At the rev-vdW-DF2//r²SCAN+rVV10 level, the reaction [C8H17S]* + HfCp(NMe2)3 → NMe2* + [C8H17S]Hf(C5H5)(NMe2)2 (HfCp(NMe2)3 = (cyclopentadienyl)tris(dimethylamido)hafnium) at a full inhibitor layer of 1-octanethiol (bound by OctSH + OH* → C8H17S* + H2O; 4.2 per nm²) on amorphous HfO₂ with 6.7×10¹⁴ OH/cm² (1.19 nm² cell) (remark: not checked against measurements; from a constrained structure, not a true saddle; one patch of a glass that a learned potential made) shows a transition-state energy referenced to the reactants at infinite separation of 3.93 eV and a ΔE‡ (from the adsorbed state) of 4.56 eV.

At the optB88-vdW//r²SCAN+rVV10 level, the reaction [C6H5O]* + Hf(NMe2)4 → NMe2* + [C6H5O]Hf(NMe2)3* (Hf(NMe2)4 = tetrakis(dimethylamido)hafnium) at a full inhibitor layer of phenol (bound by phenol → C6H5O* + ½ H2; 2.5 per nm²) on bare ruthenium(0001) (1.57 nm² cell) (remark: not checked against measurements; an unconfirmed saddle) shows a transition-state energy referenced to the reactants at infinite separation of 0.29 eV and a ΔE‡ (from the adsorbed state) of 1.32 eV.

At the optB88-vdW//r²SCAN+rVV10 level, the reaction MoOCl4 → MoOCl3* + Cl* at a full inhibitor layer of butanethiol (bound by BuSH → C4H9S* + ½ H2; 6.1 per nm²), less one molecule per cell, on bare tungsten(110) (1.48 nm² cell) (remark: not checked against measurements; from a constrained structure, not a true saddle; other bonds change too; the inhibitors move aside, over an unknown barrier; the reference layer relaxed to a lower form) shows a transition-state energy referenced to the reactants at infinite separation of -3.36 eV and a ΔE‡ (from the adsorbed state) of 0.24 eV.

At the rev-vdW-DF2//r²SCAN+rVV10 level, the reaction Ru(tmm)(CO)3 → Ru(tmm)(CO)2* + CO* (Ru(tmm)(CO)3 = tricarbonyl(trimethylenemethane)ruthenium) at a full inhibitor layer of isopropanol (bound by iPrOH → C3H7O* + ½ H2; 5.0 per nm²) on clean TiN(100) (1.78 nm² cell) (remark: not checked against measurements) shows a transition-state energy referenced to the reactants at infinite separation of 2.03 eV, a ΔETS = ETS(with inhibitor) − ETS(without inhibitor), best site on each surface of 2.33 eV and a ΔE_rxn (separated reactants → adsorbed products) of 0.86 eV.

At the r²SCAN+rVV10 level, the reaction HfCl4 → HfCl3* + Cl* at a full inhibitor layer of CF3C2H4SH (bound by CF3C2H4SH → C3H4SF3* + ½ H2; 6.1 per nm²) on bare Cu(111) (1.48 nm² cell) (remark: not checked against measurements; a higher saddle may lie on the way; a surface atom is drawn up, over an unknown barrier; an unconfirmed saddle) shows a transition-state energy referenced to the reactants at infinite separation of 2.81 eV, a ΔE‡ (from the adsorbed state) of 3.15 eV and a ΔETS = ETS(with inhibitor) − ETS(without inhibitor), best site on each surface of 3.92 eV.

At the rev-vdW-DF2//r²SCAN+rVV10 level, the reaction [C8H17O3P]H* + Hf(NMe2)4 → [C8H17O3P]Hf(NMe2)3* + HNMe2 (Hf(NMe2)4 = tetrakis(dimethylamido)hafnium) at a full inhibitor layer of octylphosphonic acid (bound by OctPO3H2 + OH* → PC8H18O3* + H2O; 4.1 per nm²), less one molecule per cell, on amorphous SiO₂ with 4.1×10¹⁴ OH/cm² (1.45 nm² cell) (remark: not checked against measurements; a higher saddle may lie on the way; an unconfirmed saddle; one patch of a glass that a learned potential made; the reference layer relaxed to a lower form; the slab has a lower form) shows a transition-state energy referenced to the reactants at infinite separation of -0.28 eV and a ΔE‡ (from the adsorbed state) of 0.44 eV.